First-principles data

amorphous Ge15As11Se55S19 / r2SCAN+rVV10 (remark: a learned potential made the glass) / electronic dielectric constant: 6.16 / static dielectric constant: 7.88
non-crystalline Ge25Se75 / r2SCAN+rVV10 (remark: a learned potential made the glass) / electronic dielectric constant: 6.38 / static dielectric constant: 8.53
amorphous Si66B27Ca7 oxynitride with 19% N / r2SCAN+rVV10 (remark: a learned potential made the glass) / electronic dielectric constant: 2.56 / static dielectric constant: 5.41
non-crystalline HfO2-ZrO2-TiO2 (molar ratio 56:39:5) / r2SCAN+rVV10 (remark: a learned potential made the glass) / electronic dielectric constant: 4.58 / static dielectric constant: 22.1
amorphous Zr33Ti30Hf23Al14 oxide / r2SCAN+rVV10 (remark: a learned potential made the glass) / electronic dielectric constant: 4.55 / static dielectric constant: 20.3
non-crystalline SiO2-Y2O3-GeO2 (molar ratio 80:8.1:11.9) / r2SCAN+rVV10 (remark: a learned potential made the glass) / electronic dielectric constant: 2.47 / static dielectric constant: 5.57
non-crystalline Zr0.95La0.05O1.44N0.36 / r2SCAN+rVV10 (remark: a learned potential made the glass) / electronic dielectric constant: 5.36 / static dielectric constant: 26.4
non-crystalline SiO2-La2O3-TiO2 (molar ratio 65.9:17.6:16.5) / r2SCAN+rVV10 (remark: a learned potential made the glass) / electronic dielectric constant: 3.17 / static dielectric constant: 12.8
non-crystalline In2O3-SiO2-GeO2 (molar ratio 34.2:36.2:29.5) / r2SCAN+rVV10 (remark: a learned potential made the glass) / electronic dielectric constant: 3.42 / static dielectric constant: 10.7
amorphous Zr47Ti31Hf11Y11 oxide / r2SCAN+rVV10 (remark: a learned potential made the glass) / electronic dielectric constant: 4.75 / static dielectric constant: 23.7